First-principles data

formation of [Cu(C6H12NO4)(H2O)2]⁺ from [Cu(H2O)6]²⁺ and C6H12NO4⁻ with release of 4 H2O in aqueous solution, ligand, in any protonation state: bicinate
functional: ωB97M-V/SMD//B3LYP-D4 with 12 explicit outer waters
remark: this method missed its lab check; the method's mean absolute error on like measurements is 2.5 log units
log stability constant (log₁₀ K) at 25 °C: 14.3
standard free energy of reaction (ΔG°_r, 25 °C): -81.4 kJ mol⁻¹

reaction [Ga(H2O)6]³⁺ + C6H18N4 ⇌ [Ga(C6H19N4)(OH)(H2O)2]³⁺ + 3 H2O in aqueous solution, ligand, in any protonation state: triethylenetetramine
functional: PBE0-D3(BJ)/SMD//B3LYP-D4 with no outer waters
remark: the same calculation in ωB97M-V/SMD missed its lab check; the method's mean absolute error on like measurements is 10.0 log units
log stability constant (log₁₀ K) at 25 °C: 38.3

ligand exchange in water ([Pt(CH3N5)(OH)(H2O)2]⁺ + CH2N5⁻ ⇄ [Pt(CH2N5)2(H2O)2] + H2O), ligand, in any protonation state: 5-aminotetrazolate
functional: ωB97M-V/SMD//B3LYP-D4 with 12 explicit outer waters plus a DLPNO-CCSD(T) correction found without them
remark: the same calculation in ωB97M-V/SMD missed its lab check; the method's mean absolute error on like measurements is 2.3 log units
log stability constant (log₁₀ K) at 25 °C: 13.7

ligand exchange reaction [Pt(C2H3N3)(H2O)3]²⁺ + C2H3N3 → [Pt(C2H3N3)2(H2O)2]²⁺ + H2O in water, ligand, in any protonation state: 1,2,4-triazole
functional: ωB97M-V/C-PCM//B3LYP-D4 with no outer waters
remark: the same calculation in ωB97M-V/SMD missed its lab check
log stability constant (log₁₀ K) at 25 °C: 13.2

ligand exchange reaction [Cu(C6H5N3)(H2O)5]²⁺ + C6H5N3 → [Cu(C6H5N3)2(H2O)4]²⁺ + H2O in water, ligand, in any protonation state: benzotriazole
functional: r2SCAN-D4/SMD//B3LYP-D4 with no outer waters
remark: the same calculation in ωB97M-V/SMD missed its lab check; the method's mean absolute error on like measurements is 10.1 log units; a structure keeps a stray imaginary mode
log stability constant (log₁₀ K) at 25 °C: 2.4

reaction [Co(NO3)(H2O)5]²⁺ + NO3⁻ ⇌ [Co(NO3)2(H2O)4]⁺ + H2O in aqueous solution, ligand, in any protonation state: nitrate
functional: ωB97M-V/C-PCM//B3LYP-D4 with no outer waters
remark: the same calculation in ωB97M-V/SMD missed its lab check
log stability constant (log₁₀ K) at 25 °C: 8.5

reaction [Au(C3H4N2)(OH)] + C3H3N2⁻ ⇌ [Au(C3H3N2)2]⁻ + H2O in aqueous solution, ligand, in any protonation state: imidazole
functional: ωB97M-V/C-PCM//B3LYP-D4 with no outer waters
remark: the same calculation in ωB97M-V/SMD missed its lab check
log stability constant (log₁₀ K) at 25 °C: 12.2

[Mo(H2O)6]³⁺ + H3SiO4⁻ ⇌ [Mo(H3SiO4)(H2O)5]²⁺ + H2O in water, ligand, in any protonation state: silicate
functional: ωB97M-V/SMD//B3LYP-D4 with no outer waters
remark: this method missed its lab check; the method's mean absolute error on like measurements is 9.3 log units
log stability constant (log₁₀ K) at 25 °C: 18.6
standard free energy of reaction (ΔG°_r, 25 °C): -106.1 kJ mol⁻¹

the aqueous equilibrium [Pt(C3H4N2)(H2O)3]²⁺ + C3H4N2 ⇌ [Pt(C3H4N2)2(H2O)2]²⁺ + H2O, ligand, in any protonation state: pyrazole
functional: ωB97M-V/SMD//B3LYP-D4 with 12 explicit outer waters
remark: this method missed its lab check; the method's mean absolute error on like measurements is 2.5 log units
log stability constant (log₁₀ K) at 25 °C: 12.0
standard free energy of reaction (ΔG°_r, 25 °C): -68.7 kJ mol⁻¹

equilibrium between [Sc(SO4)(H2O)5]⁺ + SO4²⁻ and [Sc(SO4)2(H2O)4]⁻ + H2O in water, ligand, in any protonation state: sulfate
functional: PBE0-D3(BJ)/SMD//B3LYP-D4 with 12 explicit outer waters
remark: the same calculation in ωB97M-V/SMD missed its lab check; the method's mean absolute error on like measurements is 3.3 log units
log stability constant (log₁₀ K) at 25 °C: 3.8

reaction [Co(H2PO4)(H2O)5]²⁺ + H2PO4⁻ ⇌ [Co(H2PO4)2(H2O)4]⁺ + H2O in aqueous solution, ligand, in any protonation state: phosphate
functional: ωB97M-V/SMD//B3LYP-D4 with 12 explicit outer waters
remark: this method missed its lab check; the method's mean absolute error on like measurements is 2.5 log units; a structure keeps a stray imaginary mode
log stability constant (log₁₀ K) at 25 °C: 3.0
standard free energy of reaction (ΔG°_r, 25 °C): -17.4 kJ mol⁻¹

the aqueous equilibrium [Ce(C2H3O2)2(H2O)6]⁺ + C2H3O2⁻ ⇌ [Ce(C2H3O2)3(H2O)4] + 2 H2O, ligand, in any protonation state: acetate
functional: PBE0-D3(BJ)/SMD//B3LYP-D4 with 12 explicit outer waters
remark: the same calculation in ωB97M-V/SMD missed its lab check; the method's mean absolute error on like measurements is 3.3 log units
log stability constant (log₁₀ K) at 25 °C: 0.4

ligand exchange reaction [Cu(NH2OH)2(H2O)4]²⁺ + NH2OH → [Cu(NH2OH)3(H2O)3]²⁺ + H2O in water, ligand, in any protonation state: hydroxylamine
functional: PBE0-D3(BJ)/SMD//B3LYP-D4 with no outer waters
remark: the same calculation in ωB97M-V/SMD missed its lab check; the method's mean absolute error on like measurements is 10.0 log units
log stability constant (log₁₀ K) at 25 °C: 3.7

the aqueous equilibrium [Ce(H2O)8]³⁺ + C2H4NO2⁻ ⇌ [Ce(C2H4NO2)(H2O)6]²⁺ + 2 H2O, ligand, in any protonation state: acetohydroxamate
functional: LC-ωPBE-D3(BJ)/SMD//B3LYP-D4 with no outer waters
remark: the same calculation in ωB97M-V/SMD missed its lab check; the method's mean absolute error on like measurements is 10.4 log units
log stability constant (log₁₀ K) at 25 °C: 15.6

the aqueous equilibrium [Fe(H2O)6]³⁺ + C6H12NO4⁻ ⇌ [Fe(C6H12NO4)(H2O)2]²⁺ + 4 H2O, ligand, in any protonation state: bicinate
functional: ωB97M-V/SMD//B3LYP-D4 with no outer waters
remark: this method missed its lab check; the method's mean absolute error on like measurements is 9.3 log units
log stability constant (log₁₀ K) at 25 °C: 26.7
standard free energy of reaction (ΔG°_r, 25 °C): -152.4 kJ mol⁻¹

[Rh(H2O)6]³⁺ + C2H2N3⁻ ⇌ [Rh(C2H3N3)(OH)(H2O)4]²⁺ + H2O in water, ligand, in any protonation state: 1,2,4-triazole
functional: r2SCAN-D4/SMD//B3LYP-D4 with no outer waters
remark: the same calculation in ωB97M-V/SMD missed its lab check; the method's mean absolute error on like measurements is 10.1 log units
log stability constant (log₁₀ K) at 25 °C: 30.3

the aqueous equilibrium [Co(C2O4)(H2O)4]⁺ + C2O4²⁻ ⇌ [Co(C2O4)2(H2O)2]⁻ + 2 H2O, ligand, in any protonation state: oxalate
functional: ωB97M-V/SMD//B3LYP-D4 with 12 explicit outer waters plus a DLPNO-CCSD(T) correction found without them
remark: the same calculation in ωB97M-V/SMD missed its lab check; the method's mean absolute error on like measurements is 2.3 log units; a large T1 diagnostic
log stability constant (log₁₀ K) at 25 °C: 10.3

substitution of H2O in [HfCl2(H2O)5]²⁺ by Cl⁻ to give [HfCl3(H2O)4]⁺ in water
functional: r2SCAN-D4/SMD//B3LYP-D4 with no outer waters
remark: the same calculation in ωB97M-V/SMD missed its lab check; the method's mean absolute error on like measurements is 10.1 log units
log stability constant (log₁₀ K) at 25 °C: 10.3

[Fe(H2O)6]³⁺ + C7H5O2⁻ ⇌ [Fe(C7H5O2)(H2O)5]²⁺ + H2O in water, ligand, in any protonation state: benzoate
functional: PBE0-D3(BJ)/SMD//B3LYP-D4 with no outer waters
remark: the same calculation in ωB97M-V/SMD missed its lab check; the method's mean absolute error on like measurements is 10.0 log units
log stability constant (log₁₀ K) at 25 °C: 15.6